{"formula": "CHCO* → CH* + CO* on Mo(110)", "xc": "optB88-vdW//rev-vdW-DF2", "remark": "not checked against measurements", "ΔE of reaction with adsorbates at infinite separation [eV]": -0.26}
{"formula": "monoclinic HfO2", "sg": "P2_1/c", "case": "Si_Hf–F_i complex, net charge -1 e", "xc": "DFT (r2SCAN)", "remark": "such values missed their lab check", "initial-state ΔEB(O 1s) w.r.t. perfect crystal (avg. of 2 atoms at r = 2.0 Å from defect center, lower-valued of 2 site types at this r) [eV]": 0.73, "initial-state O 1s core-level binding energy shift relative to the pristine crystal for an atom 2.0 Å from the defect center (higher value of 2 inequivalent site types at that distance) [eV]": 0.78, "O 1s binding energy shift relative to defect-free bulk in the initial-state approximation (single atom 2.6 Å from the defect centre) [eV]": -0.99, "initial-state ΔEB(O 1s), defective minus perfect crystal, for a single atom 2.7 Å from the defect centre (lower signed value of 2 site types there) [eV]": -1.05, "initial-state ΔEB(O 1s) w.r.t. perfect crystal (avg. of 2 atoms at r = 2.7 Å from defect center, higher-valued of 2 site types at this r) [eV]": -0.94, "initial-state ΔEB(O 1s), defective minus perfect crystal, for a single atom 3.7 Å from the defect centre (lower signed value of 2 site types there) [eV]": -0.38}
{"formula": "α-cristobalite SiO2(101) with 4.9 single silanols per nm²", "case": "full inhibitor layer of (dimethylamino)trimethylsilane (bound by SiMe3(NMe2) + H* → SiC3H9* + C2H7N), 1.63 nm² cell, 2.5 molecules per nm²", "xc": "rev-vdW-DF2//r2SCAN+rVV10", "remark": "r2SCAN+rVV10 missed its lab check on layers' densities and losses", "mean ΔEr per molecule [eV]": -0.90, "reaction energy of putting back the most weakly held molecule [eV]": -0.88}
{"formula": "low-density a-InGaZnO4 (ρ = 5.53 g/cm³)", "case": "O atom (bonded to 3 In and 1 Zn; 3.67 Å from the defect) at interstitial H (charge -1; as H on metal; nearest metals Zn at 1.7 Å, In at 1.9 Å, Zn at 2.9 Å, In at 2.9 Å and In at 3.4 Å)", "xc": "DFT (r2SCAN)", "remark": "not checked against measurements; a learned potential made the glass; usually not the lowest form at this charge; without the cell's charged background, about 0.2 eV higher per unit of positive charge; with the core hole its sign may differ", "O 1s BE shift (initial state only) vs. mean O BE of the defect-free film [eV]": -0.02, "initial-state chemical shift of the O 1s XPS binding energy from the same atom's defect-free value [eV]": -0.27}
{"formula": "COOH_ads on ruthenium (10-11)", "xc": "rev-vdW-DF2", "total net Bader charge summed over the adsorbate atoms [e]": -0.62, "Δφ on adsorption at 0.93 nm² per adsorbate [eV]": 0.03, "harmonic ν_max of the adsorbate [cm-1]": 3563}
{"formula": "otherwise Cl-saturated Si(001)(2×1)", "case": "reaction SiH2(g) → SiH2* (addition to dangling bonds; the Si atom bridges the two sites) at the two atoms of one dimer (bare Si and bare Si), surface cell area 2.36 nm²", "xc": "r2SCAN+rVV10", "remark": "this method missed its lab check on barriers; no saddle was found", "activation energy relative to the initial point of the path [eV]": 0.00}
{"formula": "reaction Ti(CH3CH(CH3)O)2* → Ti(CH3CH(CH3)O)(CH3C(CH3)O)* + H* on N/Ti-terminated TiN(100)", "xc": "optB88-vdW//rev-vdW-DF2", "remark": "this method puts whole depositions too far uphill", "ΔE of reaction with adsorbates at infinite separation [eV]": 1.03}
{"formula": "a shorted capacitor of polar (Pca21) HfO2 (001) between Ti-ended TiN(111) electrodes", "case": "6 cation planes thick, rock-salt TiN strained to fit the film, abrupt single-domain model, polarization counted from cubic fluorite", "xc": "spin-polarized r2SCAN+rVV10 on geometries relaxed without spin", "remark": "the same calculation in HSE06 missed its lab check; the film is so thin that its interfaces distort its middle", "electron barrier height for polarization directed away from the interface [eV]": 1.11, "electron SBH at the interface on the head side of the polarization vector [eV]": 1.19, "EF − EV at the interface that the polarisation points away from [eV]": 3.84, "p-type Schottky barrier with polarisation pointing towards the interface [eV]": 3.76}
{"formula": "a-InGaZnO (In:Ga:Zn = 3:1:2)", "case": "In atom (with a share of the trapped electrons; neighbours O at 2.13, 2.16, 2.23 and 2.34 Å; nearest metal Ga at 2.55 Å; 1.88 Å from the defect) at an O vacancy (charge 0; the missing O was bonded to 1 In, 1 Ga and 2 Zn; nearest metals Ga at 1.7 Å, In at 1.9 Å, Zn at 2.4 Å, Zn at 2.9 Å and Zn at 2.9 Å)", "xc": "HSE06 ΔSCF on r2SCAN geometries", "remark": "not checked against measurements; a learned potential made the glass; includes a lasting rearrangement of the glass", "In 3d core-level shift (CLS) from the mean In binding energy in the pristine film [eV]": -0.01}